Q: What does GGA-PBEsol give for 1T-platinum ditelluride?
A: The DOS within ~0.2 eV of E_F is 0.420 states/eV per atom and the Fermi-surface average of v_F is 5.835 10⁵ m/s.

Q: What does r²SCAN give for Ta3Ru (Immm)?
A: The DOS within ~0.2 eV of E_F is 0.488 states/eV per atom, the Fermi-surface average of v_F is 5.342 10⁵ m/s, the directionally averaged bare plasma frequency is 5.314 eV and the direction-averaged resistivity scaling figure of merit (ρ_0λ) is 11.82 10⁻¹⁶ Ω m².

Q: What does v2-sregTM give for cobalt monosilicide (Pnma)?
A: The DOS within ~0.2 eV of E_F is 0.510 states/eV per atom.

Q: What does r2SCAN+SOC give for Al4Se3S2 (C2/m)?
A: The DOS within ~0.2 eV of E_F is 0.224 states/eV per atom.

Task: estimate the HSE06 result for Ta2TiMo3 (P4/mmm).
Answer: DOS within ~0.2 eV of E_F 0.908 states/eV per atom

Task: estimate the LDA result for Sr2Cu2In (Immm).
Answer: DOS within ~0.2 eV of E_F 0.568 states/eV per atom, directionally averaged bare plasma frequency 3.960 eV and direction-averaged resistivity scaling figure of merit (ρ_0λ) 18.24 10⁻¹⁶ Ω m²

Task: estimate the MS2 result for V4SnN2Se (P-6m2).
Answer: DOS within ~0.2 eV of E_F 0.524 states/eV per atom, degree of spin polarisation around E_F 17.78 % and maximum local spin moment 0.731 Bohr magnetons

Q: What does vdW-DF give for Zr3RuCd2 (P4/mmm)?
A: The DOS within ~0.2 eV of E_F is 0.984 states/eV per atom.

Q: What does WC give for Nb2Pt (I4/mcm) (pressure: 9 GPa)?
A: The DOS within ~0.2 eV of E_F is 0.952 states/eV per atom.

Task: estimate the r2SCAN+rVV10 result for Sc2PdCu (P4/mmm) (at the lattice parameters of Sc2PdAg).
Answer: DOS within ~0.2 eV of E_F 0.748 states/eV per atom and Fermi-surface average of v_F 4.976 10⁵ m/s

Q: What does TASK give for Pb2ZnSnTe4 (R3m)?
A: The DOS within ~0.2 eV of E_F is 0.035 states/eV per atom.

Task: estimate the HISS+SOC result for HfRhPtZn (I-4m2).
Answer: DOS within ~0.2 eV of E_F 0.224 states/eV per atom and Fermi-surface average of v_F 9.060 10⁵ m/s

Task: estimate the HSE06 result for VWMoRu (F-43m).
Answer: DOS within ~0.2 eV of E_F 0.716 states/eV per atom and Fermi-surface average of v_F 4.361 10⁵ m/s

Q: What does HSE12s give for Ga3AlAsSb3 (P3m1)?
A: The DOS within ~0.2 eV of E_F is 0.017 states/eV per atom, the VRH shear modulus G is 36.49 GPa, the Young's modulus (Voigt–Reuss–Hill average) is 90.58 GPa, the elastic stiffness c11 is 110.1 GPa, the elastic stiffness c12 is 36.06 GPa and the elastic stiffness c13 is 25.21 GPa.

Q: What does MS1 give for L12 VRh3 (+2.4% [001] uniaxial strain, lateral dimensions fixed)?
A: The DOS within ~0.2 eV of E_F is 0.503 states/eV per atom, the Fermi-surface average of v_F is 5.106 10⁵ m/s, the E(ε) − E(0) is 10.94 meV/atom and the σ_uniaxial (tensile > 0) is 10.69 GPa.

Task: estimate the LDA (VWN)+SOC result for YMoB4 (P6/mmm).
Answer: DOS within ~0.2 eV of E_F 0.301 states/eV per atom